DFT results

- α-cristobalite SiO2(101) with 4.9 single silanols per nm², etch step (*O)SiF2(CH3) + HF(g) → *OH + SiF3(CH3)(g) (HF breaking the last Si-O back bond), 1.63 nm² cell: HSE06-D3(BJ)//r2SCAN+rVV10 with a ωB97M-V cluster correction (remark: not checked against measurements) reactant adsorption energy (negative if bound) -0.56 eV, ΣE(isolated products) − ΣE(isolated reactants) 0.00 eV, energy change on forming the adsorbed products from the separated reactants -0.34 eV, E_des of the gaseous product 0.35 eV
- Si(100)-(2×1), with one Cl on each dimer atom, etch step (*Si)2(*SiCl)SiCl + Cl(g) → (*Si)2SiCl2 + *SiCl• (Cl• breaking the Si-Si dimer bond; biaxially strained by +2%), 1.23 nm² cell: r2SCAN+rVV10 (remark: not checked against measurements; without the halogen atom's spin-orbit coupling) adsorption energy before reaction (negative if bound) -0.30 eV, reaction energy with the separated reactants as the zero of energy -1.80 eV